DFT results

formula & symmetry & case & functional & remark & substitutional energy [eV] \\
\hline
tetragonal ZnSr$_2$Te$_2$F$_2$ & P$\bar{4}$m2, #115 & In substituting for Zn (In$_{\mathrm{Zn}}$), 1-in-4 replacement & PBEsol & - & 1.11 \\
trigonal Hg$_3$Cd$_5$S$_8$ & P3m1, #156 & I substituting for S (I$_{\mathrm{S}}$) (site 3 of 8), 1-in-24 replacement & vdW-DF2 & - & 0.05 \\
LaIrAl6 & P4/mmm & Zn substituting for Al (9-fold site), 1 in 24 & r²SCAN & - & 0.61 \\
BaBiBS4 & P-1 & In substituting for B, 1 in 6 & PBEsol & - & 1.03 \\
rhombohedral Al$_3$In$_5$As$_4$Sb$_4$ & R3m, #160 & Ge substituting for Sb (Ge$_{\mathrm{Sb}}$) (site 4 of 4), 1-in-12 replacement & PBEsol & doubtful: it relaxed to a cell whose proportions differ from the given one's by over 8% & 0.65 \\
Nb3S4 & P63/m & Mo substituting for Nb, 1 in 12 & r²SCAN & - & 0.94 \\
Bi4As2S3 & P-3m1 & Ge substituting for As, 1 in 8 & LDA & doubtful: it includes the strain energy of another functional's geometry & 1.05 \\
ilmenite cadmium metastannate & R$\bar{3}$, #148 & N substituting for O (N$_{\mathrm{O}}$), 1-in-24 replacement & r2SCAN+D3(BJ)-ATM & doubtful: it includes the strain energy of another functional's geometry & 4.80 \\